Computed values

[r2SCAN+rVV10] W3MoTe2Se6 (P-6m2, #187), 600 K: frequency below which heat is carried in 100 nm grains (50%) = 75 cm-1, frequency below which heat is carried in 100 nm grains (90%) = 115 cm-1
[r²SCAN] Ca2ZrTiO6 (P21/c), at 300 K: frequency below which heat is carried in 100 nm grains (50%) = 100 cm-1, frequency below which heat is carried in 100 nm grains (90%) = 297 cm-1